{"formula": "SrCo₃Ga₂", "sg": "P6/mmm", "case": "lattice parameters set to SrIr₃Ga₂ values", "xc": "DFT (PBEsol)", "remark": "without LO-TO splitting", "highest-frequency Γ mode without LO–TO splitting [cm⁻¹]": 222}